When holes in PdGa (P2₁3, cubic) is calculated with HSE06 with spin–orbit coupling, the Seebeck coefficient (1e+18 cm⁻³ doping, 300 K) is 8 μV/K, the Seebeck coefficient (1e+19 cm⁻³ doping, 300 K) is 8 μV/K, the Seebeck coefficient (1e+20 cm⁻³ doping, 300 K) is 9 μV/K and the Seebeck coefficient (1e+21 cm⁻³ doping, 300 K) is 9 μV/K.
When conduction electrons in high-temperature hexagonal BaAl₂O₄ is calculated with r2SCAN with spin–orbit coupling, the Seebeck coefficient (1e+18 cm⁻³ doping, 300 K) is -394 μV/K, the Seebeck coefficient (1e+19 cm⁻³ doping, 300 K) is -204 μV/K and the Seebeck coefficient (1e+20 cm⁻³ doping, 300 K) is -67 μV/K.
We ran HSE06 with spin–orbit coupling on conduction electrons in Sc(NH₃)Br₃ (P-1, triclinic) and found that its Seebeck coefficient (1e+18 cm⁻³ doping, 300 K) is -684 μV/K, its Seebeck coefficient (1e+19 cm⁻³ doping, 300 K) is -486 μV/K, its Seebeck coefficient (1e+20 cm⁻³ doping, 300 K) is -289 μV/K and its Seebeck coefficient (1e+21 cm⁻³ doping, 300 K) is -99 μV/K.
We ran r2SCAN with spin–orbit coupling on holes in C₄H₆ClLiN₂ (Pca2₁, orthorhombic) and found that its Seebeck coefficient (1e+18 cm⁻³ doping, 300 K) is 714 μV/K, its Seebeck coefficient (1e+19 cm⁻³ doping, 300 K) is 516 μV/K, its Seebeck coefficient (1e+20 cm⁻³ doping, 300 K) is 316 μV/K and its Seebeck coefficient (1e+21 cm⁻³ doping, 300 K) is 109 μV/K.
We ran r2SCAN with spin–orbit coupling on conduction electrons in Sr₂(NO₃)(OH)₃ (P-62m, hexagonal) and found that its Seebeck coefficient (1e+18 cm⁻³ doping, 300 K) is -617 μV/K, its Seebeck coefficient (1e+19 cm⁻³ doping, 300 K) is -420 μV/K, its Seebeck coefficient (1e+20 cm⁻³ doping, 300 K) is -228 μV/K and its Seebeck coefficient (1e+21 cm⁻³ doping, 300 K) is -78 μV/K.
We ran r2SCAN with spin–orbit coupling on holes in AgGeSbO₅ (C2/c, monoclinic) (remark: The undoped crystal's own electrons and holes change the coefficient by 10 μV/K or more up to 10¹⁸ per cm³ at 600 K and up to 10²⁰ at 900 K, and the second set's often at heavier doping and lower temperature too. Those values, of which some even have their sign reversed, hang on the gap, and on giving electrons and holes the same relaxation time. r2SCAN usually makes a gap too narrow. HSE06 gives these bands a gap of 2.05 eV; The holes are so heavy that they may hop rather than move in bands, which the calculation assumes) and found that its Seebeck coefficient (1e+18 cm⁻³ doping, 300 K) is 750 μV/K, its Seebeck coefficient (1e+19 cm⁻³ doping, 300 K) is 552 μV/K, its Seebeck coefficient (1e+20 cm⁻³ doping, 300 K) is 356 μV/K and its Seebeck coefficient (1e+21 cm⁻³ doping, 300 K) is 176 μV/K.
When conduction electrons in Na₂PdH₂ (I4/mmm, tetragonal) is calculated with r2SCAN with spin–orbit coupling (remark: The undoped crystal's own electrons and holes change the coefficient by 10 μV/K or more up to 10²⁰ per cm³ at 300 K, up to 10²⁰ at 600 K and up to 10²¹ at 900 K, and the second set's often at heavier doping and lower temperature too. Those values hang on the overlap, and on giving electrons and holes the same relaxation time. r2SCAN can close a real gap. HSE06 gives these bands no gap), the Seebeck coefficient (1e+18 cm⁻³ doping, 300 K) is -28 μV/K, the Seebeck coefficient (1e+19 cm⁻³ doping, 300 K) is -28 μV/K, the Seebeck coefficient (1e+20 cm⁻³ doping, 300 K) is -27 μV/K and the Seebeck coefficient (1e+21 cm⁻³ doping, 300 K) is -20 μV/K.
When electrons in IrSiTe (P21/c) is calculated with r2SCAN with spin–orbit coupling (remark: The undoped crystal's own electrons and holes change the coefficient by 10 μV/K or more up to 10¹⁸ per cm³ at 900 K, and the second set's often at heavier doping and lower temperature too. Those values hang on the gap, and on giving electrons and holes the same relaxation time. r2SCAN usually makes a gap too narrow. HSE06 gives these bands a gap of 1.51 eV), the Seebeck coefficient (1e+18 cm⁻³ doping, 300 K) is -594 μV/K, the Seebeck coefficient (1e+19 cm⁻³ doping, 300 K) is -399 μV/K, the Seebeck coefficient (1e+20 cm⁻³ doping, 300 K) is -226 μV/K and the Seebeck coefficient (1e+21 cm⁻³ doping, 300 K) is -99 μV/K.